Within PBEsol, Cl substituting for Te (next to 3 Al and 1 Cu) in CuAlTe2 (space group P3m1) (12.5% Cl) is found to have a theoretical gap between filled and empty levels of 0.000 eV.
Within PBE, a neutral Ga-on-Sb antisite in GaSb (space group P3m1) (36-atom cell) is found to have a theoretical gap between filled and empty levels of 0.000 eV.
Cd2 S1 Te1 (space group P3m1) (under +3% of biaxial strain in the (0001) plane (on the ordered crystal's own axes)) was studied in PBEsol, where its theoretical gap between filled and empty levels equals 0.115 eV.
A neutral S vacancy in PtS2 (space group P-3m1) (27-atom cell) was studied in optB88-vdW, where its theoretical gap between filled and empty levels equals 0.000 eV.
Within LDA, substitutional magnesium on the silicon site (Mg(Si)) (site 3 of 8) in Ge1 Si2 (space group Cm) (12.5% Mg) is found to have a theoretical gap between filled and empty levels of 0.000 eV.
Within LDA, substitutional sulfur on the bromine site (S(Br)) in vacancy-ordered double perovskite potassium hexabromoplatinate (space group Fm-3m) (1 in 24) is found to have a theoretical gap between filled and empty levels of 0.000 eV.
Within r2SCAN0, a neutral gallium monovacancy (V(Ga)) in Al2 B1 Ga1 N4 (space group Pm) (32-atom cell) is found to have a theoretical gap between filled and empty levels of 1.568 eV, a net spin moment of the cell of 3 μB and a largest spin moment on one atom of 0.614 μB.
N4 Pb1 Si2 (space group I-42d) was studied in HSE06, where its theoretical gap between filled and empty levels equals 2.018 eV.
Within r²SCAN, As substituting for Se in Sn3SeTe2 (space group P-3m1) (1 in 4) is found to have a theoretical gap between filled and empty levels of 0.000 eV.
A neutral gallium-on-selenium antisite (Ga(Se)) in a sheet of GaSe (gallium selenide) (32-atom cell) was studied in HSE06, where its theoretical gap between filled and empty levels equals 0.968 eV, its net spin moment of the cell equals 1 μB and its largest spin moment on one atom equals 0.168 μB.
As2 In5 N1 P2 (space group Cm) was studied in RPBE, where its theoretical gap between filled and empty levels equals 0.000 eV.
Within PBEsol, a neutral mercury monovacancy (V(Hg)) in Cd1 Hg1 Te2 (space group R3m) (28-atom cell) (remark: doubtful: the moment doesn't fit the electron count, so bands are partly filled on this k-mesh) is found to have a theoretical gap between filled and empty levels of 0.000 eV.
Within PBEsol, a neutral nickel monovacancy (V(Ni)) (next to 3 Lu, 4 Sb and 1 Sc) in Lu1 Ni2 Sb2 Sc1 (space group R3m) (24-atom cell) is found to have a theoretical gap between filled and empty levels of 0.000 eV.
Within PBE, substitutional fluorine on the nitrogen site (F(N)) (site 4 of 4) in N6 Nb5 Ta1 (space group Pmm2) (1 in 12) is found to have a theoretical gap between filled and empty levels of 0.000 eV.
A neutral gallium monovacancy (V(Ga)) in Ga1 In3 Se2 Te2 (space group P3m1) (32-atom cell) was studied in r2SCAN+D3(BJ), where its theoretical gap between filled and empty levels equals 0.000 eV.
A neutral phosphorus-on-indium antisite (P(In)) (site 3 of 5) in As4 In5 P1 (space group Cm) (30-atom cell) was studied in PBEsol, where its theoretical gap between filled and empty levels equals 0.000 eV.